When tetragonal SrNi2Si2 (I4/mmm) ((001) plane strained biaxially by -1.2%) is calculated with GGA-PBEsol, the theoretical bandgap is 0.0 eV.

When orthorhombic Y4NS3 (Cmmm) is calculated with HSE06, the density of electronic states g(E) within roughly 0.2 eV on either side of the Fermi level is 0.309 states/eV per atom, the GH is 70.00 GPa, the Young's modulus (Voigt–Reuss–Hill average) is 172.4 GPa, the ν (Hill average) is 0.231, the longitudinal wave velocity of the polycrystalline aggregate is 6.331 km s⁻¹ and the aggregate shear-wave velocity VS is 3.743 km s⁻¹.

We ran HSE06 on tetragonal CaRhNiSn2 (I-4m2) (remark: without LO-TO splitting) and found that its highest Γ-point phonon frequency is 236 cm⁻¹.

We ran r²SCAN on rhombohedral Al7AsSb6 (R3m) and found that its frequency of the lowest Γ-point optical mode (negative values denote imaginary frequencies) is 32.07 cm⁻¹, its direction-averaged lattice contribution to the thermal conductivity at room temperature is 36.85 W/m-K, its κ_lat ⊥ c at room temperature is 39.80 W/m-K, its κph ∥ c at room temperature is 30.94 W/m-K and its Tr(κL)/3 at room temperature with zero isotopic mass variance is 38.00 W/m-K.